near-interfacial V_O defect containing 2 added H atoms, m-HfO₂(001) on a-SiO₂, distance to interface 2 = 0.5 Å, in m-HfO₂ by TASK (remark: one site in one model; shallow levels aren't counted; the passivant doesn't stay bonded at the defect; a nearby site is lower; a lower state of another sort isn't counted; includes a wider rearrangement of the stack) -> thermodynamically stable charge state at E_F = E_VBM of monoclinic HfO₂ 4 e, most stable charge state with the Fermi level at the conduction-band minimum of monoclinic HfO₂ 0.00 e